Q: What does DFT (PBEsol) give for Mg8S7Se [P3m1]?
A: The lattice constant a is 4.025 Å, the lattice constant c is 26.19 Å, the density is 2.250 g/cm³, the mean distance to the nearest neighbour is 2.452 Å, the shortest distance from S to its first shell of neighbours is 2.441 Å and the longest distance from S to its first shell of neighbours is 2.455 Å.

Q: What does DFT (PBEsol) give for Ta2NbGe3Si3 [C2]?
A: The lattice constant a is 4.850 Å, the lattice constant b is 8.414 Å, the lattice constant c is 6.650 Å, the density is 9.264 g/cm³, the mean distance to the nearest neighbour is 2.598 Å and the β of the conventional cell is 90.15 °.

Task: estimate the DFT (PBE) result for delafossite CrCuO2 (remark: not the ground state).
Answer: lattice constant a 3.014 Å, lattice constant c 17.16 Å, density 5.446 g/cm³ and mean distance to the nearest neighbour 1.897 Å
Experiment gives it a = 2.975, c = 17.102 Å (mcconnellite).

Q: What does DFT (PBEsol) give for tetragonal O7Pb3Sn2 [I4/mmm, #139] (P = 10 GPa)?
A: The lattice constant a is 3.992 Å, the lattice constant c is 20.42 Å, the density is 9.908 g/cm³, the mean distance to the nearest neighbour is 2.126 Å, the shortest distance from O to its first shell of neighbours is 1.997 Å and the longest distance from O to its first shell of neighbours is 2.041 Å.

Task: estimate the DFT (r2SCAN) result for orthorhombic NbO4Y [Cmmm, #65].
Answer: lattice constant a 6.909 Å, lattice constant b 7.121 Å, lattice constant c 3.233 Å, density 5.133 g/cm³ and mean distance to the nearest neighbour 2.023 Å
Experiment gives NbO4Y (β-fergusonite, C2/c) a density of 5.57 g/cm³ (calculated from cell).

Q: What does DFT (PBEsol) give for Sn2Ge3Si3 [P3m1] (at 8 GPa)?
A: The lattice constant a is 3.944 Å, the lattice constant c is 13.10 Å, the density is 5.080 g/cm³, the mean distance to the nearest neighbour is 2.404 Å, the shortest distance from Si to its first shell of neighbours is 2.338 Å and the longest distance from Si to its first shell of neighbours is 2.520 Å.

Task: estimate the DFT (PBE) result for cubic Ni2SiZn3 [Fd-3m, #227] (P = 9 GPa).
Answer: lattice constant a 10.53 Å, density 7.783 g/cm³, mean distance to the nearest neighbour 2.372 Å, shortest distance from Zn to its first shell of neighbours 2.445 Å, longest distance from Zn to its first shell of neighbours 2.799 Å and change in volume -5.725 %
In experiments on Ni2SiZn3 (eta (unfilled Ti2Ni type), Fd-3m) at ambient pressure, a = 10.718 Å.

Q: What does PBE+D3(BJ) give for AlGa3B4N4P4 [P-6m2] (+1% biaxial strain in the (0001) plane)?
A: The lattice constant a is 6.441 Å, the lattice constant c is 6.661 Å, the density is 3.187 g/cm³, the mean distance to the nearest neighbour is 1.852 Å, the shortest distance from Ga to its first shell of neighbours is 1.868 Å and the longest distance from Ga to its first shell of neighbours is 1.873 Å.

Q: What does DFT (PBEsol) give for trigonal BiIn2O6Y [P-3m1, #164]?
A: The lattice constant a is 3.671 Å, the lattice constant c is 12.51 Å, the density is 7.093 g/cm³ and the mean distance to the nearest neighbour is 2.158 Å.

Q: What does DFT (PBEsol) give for orthorhombic CrMnO4 [Cmmm, #65] (P = 10 GPa)?
A: The lattice constant a is 6.124 Å, the lattice constant b is 6.127 Å, the lattice constant c is 2.825 Å, the density is 5.356 g/cm³, the mean distance to the nearest neighbour is 1.855 Å and the shortest distance from O to its first shell of neighbours is 1.853 Å.

Task: estimate the DFT (r2SCAN) result for monoclinic Ge2STe [Cm, #8] (P = 4 GPa).
Answer: lattice constant a 7.160 Å, lattice constant b 3.946 Å, lattice constant c 12.94 Å, density 5.668 g/cm³, mean distance to the nearest neighbour 2.571 Å and shortest distance from S to its first shell of neighbours 2.432 Å

Q: What does DFT (PBEsol) give for trigonal N3Ti2Zr [P-3m1, #164] (P3m1-ordered, unlike-pair fraction 33%)?
A: The lattice constant a is 3.061 Å, the lattice constant c is 7.486 Å, the density is 6.258 g/cm³ and the mean distance to the nearest neighbour is 2.145 Å.